DFT results

Within optB86b-vdW, Si6HBr (R3m) is found to have a formation enthalpy of -0.09 eV per atom.